First-principles data

1. Sr3P6O6N8 (P-3), Er on Sr's site, site 1a at 0 0 0: r2SCAN with HSE06 band edges (remark: 4f levels left out) (-1/-3) CTL below the CBM 1.80 eV
2. BaV8O21 (P-1), Mo_V center, lattice site 2i, frac. coords [0.46, 0.18, 0.08]: r2SCAN with HSE06 band edges (remark: further charges may be stable) (+1/0) CTL below the CBM 0.12 eV
3. zircon-type ScVO4 (I41/amd), Cr on Sc's site: r2SCAN with HSE06 band edges (0/-1) CTL below the CBM 0.37 eV
4. ZnInGaO4 (R3m), Nb_Zn center: r2SCAN with HSE06 band edges (remark: further charges may be stable) (+3/+2) CTL below the CBM 0.43 eV
5. tetragonal perovskite BaTiO3, Eu_Ba center: r2SCAN with HSE06 band edges (remark: By its imaginary polar vibration the perfect crystal would distort at 0 K, and these numbers are for the undistorted form) (0/-1) CTL below the CBM 0.03 eV
6. La2TiO5 (Pnma), Nb_Ti center: DD-RSH-CAM (0/-1) CTL below the CBM 1.36 eV
7. Sc11Nb3O24 (P1), Nb_Sc center, at (0.18, 0.36, 0.88), Wyckoff 1a: HSE06 (remark: further charges may be stable) (+1/0) CTL below the CBM 0.87 eV
8. SrZr(PO4)2 (P-1), Zr_Sr center: DD-RSH-CAM (remark: further charges may be stable) (+1/0) CTL below the CBM 1.48 eV